Calculated properties

With r2SCAN+SOC, we obtain for half-Heusler LiZnP an energy separation between the VBM and the split-off band of 0.040 eV, a valence-band spin splitting of 0.00 meV and a CB spin splitting of 0.00 meV.

With r2SCAN+SOC, we obtain for Ba2CeGeO6 [Fm-3m] an energy separation between the VBM and the split-off band of 0.018 eV, a valence-band spin splitting of 0.00 meV, a valence-band spin-splitting coefficient α of 0.00 eV Å, a CB spin splitting of 0.00 meV and a conduction-band spin-splitting coefficient α of 0.00 eV Å.

With r2SCAN+SOC, we obtain for Ca3Ga2As4 [Pnnm, orthorhombic] an energy separation between the VBM and the split-off band of 0.27 eV, a valence-band spin splitting of 0.00 meV, a valence-band spin-splitting coefficient α of 0.00 eV Å, a CB spin splitting of 0.00 meV and a conduction-band spin-splitting coefficient α of 0.00 eV Å.

With r2SCAN+SOC, we obtain for Li2CuSb [F-43m, cubic] an energy separation between the VBM and the split-off band of 0.50 eV, a valence-band spin splitting of 1 meV and a CB spin splitting of 0.00 meV.

Calculations on Zr3Ni4Sb2As2 [I-42m] with r2SCAN+SOC yield an energy separation between the VBM and the split-off band of 0.083 eV, a valence-band spin splitting of 0.00 meV, a valence-band spin-splitting coefficient α of 0.05 eV Å, a CB spin splitting of 0.00 meV and a conduction-band spin-splitting coefficient α of 0.13 eV Å.

Calculations on SrLaSbTe [R3m, rhombohedral] with r2SCAN+SOC yield an energy separation between the VBM and the split-off band of 0.62 eV, a valence-band spin splitting of 0.00 meV, a CB spin splitting of 0.00 meV and a conduction-band spin-splitting coefficient α of 0.24 eV Å.

With r2SCAN+SOC, we obtain for Fr2TlRhF6 [Fm-3m] an energy separation between the VBM and the split-off band of 0.24 eV, a valence-band spin splitting of 0.00 meV, a valence-band spin-splitting coefficient α of 0.00 eV Å, a CB spin splitting of 0.00 meV and a conduction-band spin-splitting coefficient α of 0.00 eV Å.

With r2SCAN+SOC, we obtain for Cs2SeI6 [Fm-3m, cubic] an energy separation between the VBM and the split-off band of 0.55 eV, a valence-band spin splitting of 0.00 meV, a valence-band spin-splitting coefficient α of 0.00 eV Å, a CB spin splitting of 0.00 meV and a conduction-band spin-splitting coefficient α of 0.00 eV Å.

Calculations on Cs2CePd3F12 [R-3m, rhombohedral] with r2SCAN+SOC yield an energy separation between the VBM and the split-off band of 0.28 eV, a valence-band spin splitting of 0.00 meV, a valence-band spin-splitting coefficient α of 0.00 eV Å, a CB spin splitting of 0.00 meV and a conduction-band spin-splitting coefficient α of 0.00 eV Å.

Calculations on Rb6Ba4Cu12Se13 [Im-3, cubic] with r2SCAN+SOC yield an energy separation between the VBM and the split-off band of 0.098 eV, a valence-band spin splitting of 0.00 meV, a valence-band spin-splitting coefficient α of 0.00 eV Å, a CB spin splitting of 0.00 meV and a conduction-band spin-splitting coefficient α of 0.00 eV Å.

With r2SCAN+SOC, we obtain for HgInGaSe4 [I-4, tetragonal] an energy separation between the VBM and the split-off band of 0.36 eV, a valence-band spin splitting of 0.00 meV and a CB spin splitting of 0.00 meV.

With r2SCAN+SOC, we obtain for LiCaSb [Pnma, orthorhombic] an energy separation between the VBM and the split-off band of 0.62 eV, a valence-band spin splitting of 0.00 meV, a valence-band spin-splitting coefficient α of 0.00 eV Å, a CB spin splitting of 0.00 meV and a conduction-band spin-splitting coefficient α of 0.00 eV Å.